Simulation summary

HSE06 with spin–orbit coupling gives BaBi2O5 (Cmcm) an undoped thermopower at 300 K with ∇T along a of 79 uV/K, an undoped thermopower at 600 K with ∇T along a of 17 uV/K, an undoped thermopower at 900 K with ∇T along a of 7 uV/K, a b-axis Seebeck coefficient αb (undoped, T = 300 K) of -83 uV/K, a b-axis Seebeck coefficient αb (undoped, T = 600 K) of -39 uV/K and a b-axis Seebeck coefficient αb (undoped, T = 900 K) of -23 uV/K. r²SCAN+rVV10 and r²SCAN predicts that Sr2MgAsP (#36) has a largest thickness-shear coupling k² of 4.0 %, a maximum effective transverse piezoelectric coefficient e31,f of 0.50 C/m2 and a maximum thin-film energy harvesting figure of merit of 2.1 GPa.